Crystal & Case & Method & Remark & Result \\
\hline
single Ru atom adsorbed on the Cu(100) surface at 1/4 ML S coverage & - & RPBE & not checked against measurements; functionals disagree on its spin; the added element's arrangement is assumed & hopping diffusion barrier in the easiest direction 1.287 eV \\
aqueous [TiCl(H2O)5]²⁺ & octahedral, doublet & B3LYP-D4/C-PCM with no outer waters & - & bond length from Ti to Cl 2.303 Å; shortest bond length from Ti to water 2.068 Å; longest bond length from Ti to water 2.157 Å \\